At the MS-PBEl level, the Pd_Ir defect in IrO2 [Pa-3, cubic] (1 in 16) shows a density of electronic states g(E) within roughly 0.4 eV on either side of the Fermi level of 0.600 states/eV per atom.
According to DFT (LDA), V4Ga2BC [Pm, monoclinic] (remark: doubtful: it includes the strain energy of another functional's geometry) has an excess enthalpy over a mechanical mixture of R3m V2GaC and R3m V2GaB of -9.585 meV per atom.